Calculated properties

Calculations on the surface reaction Ti(CH₃C(CH₃)O)(ads) → Ti(ads) + CH₃C(CH₃)O(ads) on Ti₅Si₃(0001), Si/Ti-terminated with harmonic transition-state theory on r2SCAN+rVV10//rev-vdW-DF2 (remark: the same calculation in rev-vdW-DF2 missed its lab check on barriers; run without spin, with rev-vdW-DF2's change with spin added; the program warned about an electronic state) yield a base-10 logarithm of the per-site reverse rate constant in s⁻¹ at 300 °C and unit coverages of 7.7.
With rev-vdW-DF2, we obtain for BH₃ adsorbed on B-precovered Ir(111) with 21.3 B atoms per nm² (in-plane cell area 1.03 nm²) (remark: this method missed its lab check on clean surfaces; the surface itself rearranges; the layer rearranges into a higher form than its reference, and a lower one may exist; the search may have missed a lower arrangement of the layer) a change in adsorption energy relative to the clean surface (positive = weaker binding) of 0.44 eV.
Calculations on an O vacancy near the amorphous Al₂O₃/β-Ga₂O₃(2̄01) interface (1.0 Å into the amorphous Al2O3 from interface 2, total charge 0, reaction: the O vacancy + H2 → 2 H on its cations) with r2SCAN+rVV10 (remark: one path at one site in one model; not checked against measurements) yield an energy change from the isolated neutral site and gaseous H₂ to the initial state of 0.29 eV, an apparent reaction barrier measured from the isolated neutral site and gaseous H₂ of 1.20 eV and a formation energy of the final state from the neutral site and gas-phase H₂ of -1.56 eV.
Calculations on the reaction O-H* + O-B(OH)2* → (O)2B(OH)* + H2O (condensation; following O-H* + BCl3 → O-BCl2* + HCl and then O-BCl2* + H2O → O-BCl(OH)* + HCl and then O-BCl(OH)* + H2O → O-B(OH)2* + HCl; the grafted B is bonded to one O of the surface) on amorphous SiO₂ with 4.1 OH/nm² (A = 1.45 nm² per surface cell) with r2SCAN+rVV10 (remark: one patch of a glass that a learned potential made) yield a TS distance between the H and O atoms that become bonded of 1.28 Å, a TS distance between the B and O atoms that become bonded of 1.60 Å, a d(O–H) at the TS (bond cleaved) of 1.17 Å, a d(B–O) at the TS (bond cleaved) of 1.52 Å and a lower bound on the imaginary frequency of the transition state of 1229 1/cm.
Calculations on the etch step (*N)SiF3 + H2O(g) → *NH + SiF3(OH)(g) (H2O breaking the last Si-N back bond; once the site has reacted with 2 HF) on β-Si₃N₄(0001) with a mixed termination of 6.0 NH and 6.0 F per nm² (simulation cell of 1.50 nm²) with HSE06-D3(BJ)//r2SCAN+rVV10 (remark: r2SCAN+rVV10 missed its lab check on barriers) yield an Ea (from the adsorbed state) of 1.52 eV, a relative TS energy (separated reactants = 0) of 1.07 eV and an energy barrier for the back reaction from the adsorbed product complex of 1.78 eV.
Calculations on a Zn atom (bonded to 4 O; to 5 O without the defect; 2.37 Å from the defect) at an O vacancy (charge +2; the missing O was bonded to 2 Ga and 2 Zn; nearest metals Ga at 2.2 Å, Zn at 2.4 Å, Ga at 2.4 Å, Zn at 2.7 Å and Zn at 2.8 Å) in gallium zinc oxide (amorphous, 2 Ga per 1 Zn) with HSE06 on r2SCAN geometries (remark: such values missed their lab check; a learned potential made the glass) yield a ⁶⁷Zn C_Q of -31.9 MHz.
With HSE06, we obtain for interstitial copper complexed with nitrogen substituting for oxygen in corundum (aluminum oxide) (charge +2, spin 1, about C1 symmetry, nucleus: Cu with 5 O at 1.93 to 2.01 Å, 1 N at 1.94 Å and 2 Al at 2.26 to 2.28 Å, part of the defect and with the most spin) (remark: transition-metal guests' couplings missed their lab check; much of the isotropic part may be the PAW potential's error; the orbital term is left out, and may be large) an isotropic ⁶³Cu HFCC of -229 MHz.
With r2SCAN, we obtain for nitrogen substituting for oxygen complexed with lithium substituting for gallium in monoclinic gallium(III) oxide (charge +2, at a 3-fold site of O and a 4-fold site of Ga, C1 symmetry, local vibrational mode: the 2nd highest of 3, an asymmetric O-N-O stretch) (remark: its lab check passed, but had no case like this) a vibrational frequency in the harmonic approximation of 971 1/cm, a vibrational wavenumber in the harmonic approximation using a cell with 80 sites and a single k point of 968 1/cm and a harmonic vibrational frequency with the defect's ¹⁴N replaced by ¹⁵N of 950 1/cm.
With harmonic transition-state theory on RPBE//rev-vdW-DF2, we obtain for the reaction Ti(CH3CH(CH2)CH3)CpCl2* → Ti(CH3C(CH2)CH3)CpCl2* + H* on Al-terminated γ-TiAl(110) (remark: may include the slab's own magnetism; the barrier may be far too high, as the path may not begin at the reactant's lowest pose; further bonds break past the saddle) a log10(kf/s⁻¹) at 200 °C of 6.8, a log10(kf/s⁻¹) at 300 °C of 7.9, a log10(kf/s⁻¹) at 400 °C of 8.7 and a base-10 logarithm of the per-site reverse rate constant in s⁻¹ at 300 °C and unit coverages of 6.6.
With HSE06 on r2SCAN geometries, we obtain for an O atom (bonded to 2 In and 1 Ga; 3.87 Å from the defect) at an O vacancy (charge 0; the missing O was bonded to 3 Ga; nearest metals Ga at 1.6 Å, Ga at 2.0 Å, Ga at 2.1 Å, In at 3.3 Å and Ga at 3.4 Å) in indium gallium oxide (amorphous, 1 In per 2 Ga) (remark: such values missed their lab check; a learned potential made the glass; includes a lasting rearrangement of the glass; the sign means little, as η is near 1) a ¹⁷O QCC (C_Q) of 4.18 MHz.
With HSE06 on r2SCAN geometries, we obtain for an added Ag atom in a-HfSiO₄ (q = 0, cell-to-cell mean) (remark: not checked against measurements; a learned potential made the glass; charge or spin leaves the guest in some cells) a migration barrier over 10 Å from the lowest-energy site of 1.25 eV.
With HISS, we obtain for an O vacancy near the interface of HfO2 on GaAs(110) (5.4 Å into the amorphous HfO2 from interface 1, the upper (110) face of GaAs against HfO2, at a site bonded to 3 Hf) (remark: one site in one model; shallow levels aren't counted; a lower structure may be missing) a lowest-energy charge state with the Fermi level at the GaAs valence band edge of 2 e and a most stable defect charge when the Fermi energy is at the bottom of the GaAs conduction band of 0.00 e.
With r2SCAN, we obtain for an O atom (bonded to 2 In and 1 Zn; 2.89 Å from the defect) at an O vacancy with one H 3.5 Å away (charge -1; as H on metal; the missing O was bonded to 3 In and 1 Ga; the metals nearest to the vacant site are In at 1.6 Å, In at 1.8 Å, In at 2.2 Å, Zn at 3.5 Å and Ga at 3.6 Å) in InGaZnO₄ in the amorphous state (remark: not checked against measurements; a learned potential made the glass; metals trap two of the electrons, and in HSE06 such forms are almost never as stable as charge +1; without the cell's charged background, about 0.2 eV higher per unit of positive charge; with the core hole its sign may differ) an O 1s binding energy shift without final-state effects, relative to the O average in the defect-free film of -0.50 eV and an initial-state oxygen 1s core-electron binding energy minus that of the same atom without the defect of -0.18 eV.
Calculations on tantalum substituting for zirconium complexed with carbon substituting for oxygen in monoclinic zirconium dioxide (charge 0, spin 1/2, on the O site with 4 Zr at a mean 2.21 Å, about C1 symmetry, nucleus: Zr with 6 O at 2.04 to 2.29 Å and 1 C at 2.35 Å, 2.35 Å from the atom with the most spin) with DD-PBE0 on HSE06 geometries (remark: this charge is never the stable one) yield an integrated spin magnetization in the atom's Voronoi volume of 0.078 electrons.
With r2SCAN, we obtain for Zn on Si's site next to interstitial Si in diamond cubic Si in Fd-3m (net spin 0 μB at charge +2 and 1 μB at charge +1) (remark: it has rearranged away from the named sites; such energies were too low in their lab check) a vertical emission energy for radiative capture of an electron by the defect in charge state +2 of 0.75 eV and a vertical optical ionization energy, electron to the conduction band, initial charge state +1 of 0.77 eV.
Calculations on gaseous Cr(CO)4(PF3) (name: tetracarbonyl(trifluorophosphine)chromium) with ωB97X-D3(BJ) yield a widest C–Cr–P angle of 177 °.